| Compound | Space group | Method | Calculated E_gap [eV] |
|---|---|---|---|
| Ga8Al7BiAs8P8 | P1 | r2SCANh | 0.92 |
| Ni6AlSi | P4/mmm | r2SCAN meta-GGA | 0.00 |
| SrPbLa8Si6O26 | P3 | HSE06 hybrid DFT | 6.02 |
| Nb3Mo | Fm-3m | r2SCAN meta-GGA | 0.00 |